First-principles data

crystal, space group, functional, result
C4H12N2O8SeU, C2/m, r²SCAN+rVV10, Bader partial charge averaged over N sites -0.09 e; Bader partial charge averaged over H sites 0.09 e; Bader partial charge averaged over U sites 3.07 e; Bader partial charge averaged over C sites 0.24 e; Bader partial charge averaged over O sites -0.87 e; Bader partial charge averaged over Se sites 2.10 e
K3NaBe2F8, P-3m1, r2SCAN meta-GGA, Bader partial charge averaged over K sites 0.90 e; Bader partial charge averaged over Na sites 0.90 e; Bader partial charge averaged over Be sites 1.78 e; Bader partial charge averaged over F sites -0.90 e
Mo5 Rh1 V6, #71, r2SCAN meta-GGA, Bader partial charge averaged over V sites 0.74 e; Bader partial charge averaged over Mo sites -0.59 e; Bader partial charge averaged over Rh sites -1.49 e
Hf1 N4 Ta1 Ti2, #10, r2SCAN meta-GGA, Bader partial charge averaged over Hf sites 2.08 e; Bader partial charge averaged over Ti sites 1.78 e; Bader partial charge averaged over Ta sites 2.00 e; Bader partial charge averaged over N sites -1.91 e
Cu1 Sr2 Zn1, #160, r²SCAN+rVV10, Bader partial charge averaged over Sr sites 0.93 e; Bader partial charge averaged over Cu sites -1.01 e; Bader partial charge averaged over Zn sites -0.84 e
C2H7CeO8S, #2, r²SCAN+rVV10, Bader partial charge averaged over Ce sites 2.33 e; Bader partial charge averaged over H sites 0.40 e; Bader partial charge averaged over C sites 0.80 e; Bader partial charge averaged over O sites -1.35 e; Bader partial charge averaged over S sites 4.09 e
Au4 Cu5 Zn2, #10, r2SCAN meta-GGA, Bader partial charge averaged over Cu sites 0.21 e; Bader partial charge averaged over Au sites -0.49 e; Bader partial charge averaged over Zn sites 0.45 e
Mg1 Ni1 Rh1 Sc1, #99, r2SCAN meta-GGA, Bader partial charge averaged over Sc sites 1.52 e; Bader partial charge averaged over Mg sites 1.56 e; Bader partial charge averaged over Ni sites -1.39 e; Bader partial charge averaged over Rh sites -1.69 e